First-principles data

gas-phase dissociative electron attachment e⁻ + Ta(NtBu)(OH)2 → Ta(NtBu)(OH) + OH⁻ / ωB97M-V//ωB97X-D3(BJ) (remark: not checked against measurements; spin-contaminated) / reaction threshold energy from thermochemistry at 0 K 3.76 eV
the gas-phase dissociative ionization e⁻ + Si(NCO)3 → Si(NCO)2 + NCO⁺ + 2 e⁻ / B2GP-PLYP-D3(BJ)//ωB97X-D3(BJ) (remark: not checked against measurements) / reaction threshold energy from thermochemistry at 0 K 15.12 eV
process e⁻ + Ni(CO)₃ → Ni(CO)₂⁻ + CO (DEA, gas phase) / r²SCAN-D4//ωB97X-D3(BJ) (remark: not checked against measurements; the double hybrid and the other functionals disagree) / reaction threshold energy from thermochemistry at 0 K 0.93 eV
the gas-phase dissociative ionization e⁻ + IrO2Br2 → IrOBr2 + O⁺ + 2 e⁻ / r²SCAN-D4//ωB97X-D3(BJ) (remark: not checked against measurements) / reaction threshold energy from thermochemistry at 0 K 17.42 eV
loss of Br⁻ from LaOBr on gas-phase electron attachment to leave neutral LaO / r²SCAN-D4//ωB97X-D3(BJ) (remark: not checked against measurements) / reaction threshold energy from thermochemistry at 0 K 1.08 eV
gas-phase dissociative ionization e⁻ + WF6(NMe3) → WF5(NMe3) + F⁺ + 2 e⁻ / ωB97M-V//ωB97X-D3(BJ) (remark: not checked against measurements) / reaction threshold energy from thermochemistry at 0 K 21.09 eV
reaction RuClBr(g) + e⁻ → RuBr⁻(g) + Cl(g) / PBE0-D3(BJ)//ωB97X-D3(BJ) (remark: not checked against measurements) / reaction threshold energy from thermochemistry at 0 K 2.56 eV
gas-phase dissociative electron attachment e⁻ + SiMe3(iPr) → SiMe3 + iPr⁻ / r²SCAN-D4//ωB97X-D3(BJ) (remark: not checked against measurements) / reaction threshold energy from thermochemistry at 0 K 3.64 eV
Cl⁺ fragment ion production via e⁻ + SbCl₂ → SbCl + Cl⁺ + 2e⁻ in the gas phase / B2GP-PLYP-D3(BJ)//ωB97X-D3(BJ) (remark: not checked against measurements) / reaction threshold energy from thermochemistry at 0 K 16.05 eV
the gas-phase ion-pair formation e⁻ + Ni(CO)2(SMe2) → Ni(CO)2⁻ + Me2S⁺ + e⁻ / r²SCAN-D4//ωB97X-D3(BJ) (remark: not checked against measurements; the double hybrid and the other functionals disagree) / reaction threshold energy from thermochemistry at 0 K 8.96 eV
gas-phase dissociative electron attachment e⁻ + SnMe3(CH2SiMe3) → SnMe3 + CH2SiMe3⁻ / r²SCAN-D4//ωB97X-D3(BJ) (remark: not checked against measurements) / reaction threshold energy from thermochemistry at 0 K 2.04 eV
gas-phase reaction e + RuH(PF₃)₃ → PF₃⁺ + RuH(PF₃)₂ + 2e / B2GP-PLYP-D3(BJ)//ωB97X-D3(BJ) (remark: not checked against measurements) / reaction threshold energy from thermochemistry at 0 K 13.07 eV
the gas-phase dissociative electron attachment e⁻ + SiPh(OMe) → SiPh + OCH3⁻ / B2GP-PLYP-D3(BJ)//ωB97X-D3(BJ) (remark: not checked against measurements) / reaction threshold energy from thermochemistry at 0 K 3.16 eV
gas-phase ion-pair formation e⁻ + Ru(allyl)Br(CO)3 → RuBr(CO)3⁻ + allyl⁺ + e⁻ / PBE0-D3(BJ)//ωB97X-D3(BJ) (remark: not checked against measurements) / reaction threshold energy from thermochemistry at 0 K 7.86 eV
gas-phase dissociative ionization e⁻ + Ir(EtCp)(CO)2 → Ir(CO)2⁺ + EtCp + 2 e⁻ / B2GP-PLYP-D3(BJ)//ωB97X-D3(BJ) (remark: not checked against measurements; a ground state's spin is unsure) / reaction threshold energy from thermochemistry at 0 K 12.97 eV
gas-phase dissociative electron attachment e⁻ + InPhCl2 → InCl2 + Ph⁻ / ωB97M-V//ωB97X-D3(BJ) (remark: not checked against measurements) / reaction threshold energy from thermochemistry at 0 K 2.01 eV
the gas-phase dissociative ionization e⁻ + CH3CHF2 → CHF2CH2 + H⁺ + 2 e⁻, parent molecule: 1,1-difluoroethane / CCSD(T)//ωB97X-D3(BJ) / reaction threshold energy from thermochemistry at 0 K 18.05 eV
gas-phase DI channel e⁻ + SnBrI₃ → 2e⁻ + SnBrI₂⁺ + I / PBE0-D3(BJ)//ωB97X-D3(BJ) (remark: not checked against measurements) / reaction threshold energy from thermochemistry at 0 K 10.16 eV
the gas-phase dissociative ionization e⁻ + Ni(EtCp)H → Ni(EtCp) + H⁺ + 2 e⁻ / PBE0-D3(BJ)//ωB97X-D3(BJ) (remark: not checked against measurements) / reaction threshold energy from thermochemistry at 0 K 16.52 eV
gas-phase ion-pair formation e⁻ + BMe(NEtMe) → B(NEtMe)⁺ + CH3⁻ + e⁻ / r²SCAN-D4//ωB97X-D3(BJ) (remark: not checked against measurements) / reaction threshold energy from thermochemistry at 0 K 10.84 eV
gas-phase ion-pair formation e⁻ + PH2(SiMe3) → PH(SiMe3)⁺ (rearranged) + H⁻ + e⁻ / PBE0-D3(BJ)//ωB97X-D3(BJ) (remark: not checked against measurements) / reaction threshold energy from thermochemistry at 0 K 9.88 eV
gas-phase dissociative ionization e⁻ + SnMe2I2 → SnMe2I⁺ + I + 2 e⁻ / PBE0-D3(BJ)//ωB97X-D3(BJ) (remark: not checked against measurements) / reaction threshold energy from thermochemistry at 0 K 9.61 eV
the gas-phase dissociative ionization e⁻ + GaMe3(CO) → GaMe3 + CO⁺ + 2 e⁻ / ωB97M-V//ωB97X-D3(BJ) (remark: not checked against measurements) / reaction threshold energy from thermochemistry at 0 K 14.37 eV
the gas-phase dissociative ionization e⁻ + AsMe2(NCO) → AsMe2 + NCO⁺ + 2 e⁻ / B2GP-PLYP-D3(BJ)//ωB97X-D3(BJ) (remark: not checked against measurements) / reaction threshold energy from thermochemistry at 0 K 15.32 eV
gas-phase dissociative ionization e⁻ + SiCl3(dmp) → SiCl3⁺ + dmp + 2 e⁻, dmp: 3-dimethylaminopropyl / ωB97M-V//ωB97X-D3(BJ) (remark: not checked against measurements) / reaction threshold energy from thermochemistry at 0 K 11.79 eV
the gas-phase ion-pair formation e⁻ + RuF5 → RuF4⁺ + F⁻ + e⁻ / r²SCAN-D4//ωB97X-D3(BJ) (remark: not checked against measurements; a ground state's spin is unsure) / reaction threshold energy from thermochemistry at 0 K 11.15 eV
gas-phase dissociative electron attachment e⁻ + MoCpCl(CO)3 → MoCl(CO)3 + Cp⁻ / ωB97M-V//ωB97X-D3(BJ) (remark: not checked against measurements) / reaction threshold energy from thermochemistry at 0 K 1.67 eV
gas-phase dissociative electron attachment e⁻ + AlMe2(NHtBu) → AlMe(NHtBu) + CH3⁻ / PBE0-D3(BJ)//ωB97X-D3(BJ) (remark: not checked against measurements) / reaction threshold energy from thermochemistry at 0 K 3.46 eV
dissociative ionization of gaseous Cu(CO) by electron impact yielding Cu⁺ + CO + 2 e⁻ / PBE0-D3(BJ)//ωB97X-D3(BJ) (remark: not checked against measurements) / reaction threshold energy from thermochemistry at 0 K 8.53 eV
production of OH⁻ plus InH(OH) by dissociative attachment of a free electron to vapor-phase InH(OH)₂ / PBE0-D3(BJ)//ωB97X-D3(BJ) (remark: not checked against measurements) / reaction threshold energy from thermochemistry at 0 K 2.01 eV
the gas-phase dissociative electron attachment e⁻ + Co(SiH3)(CO)4 → Co(SiH3)(CO)3⁻ + CO / PBE0-D3(BJ)//ωB97X-D3(BJ) (remark: not checked against measurements; the double hybrid and the other functionals disagree) / reaction threshold energy from thermochemistry at 0 K -0.64 eV
gas-phase dissociative ionization e⁻ + WF5(OtBu) → WF4(OtBu) + F⁺ + 2 e⁻ / r²SCAN-D4//ωB97X-D3(BJ) (remark: not checked against measurements) / reaction threshold energy from thermochemistry at 0 K 22.98 eV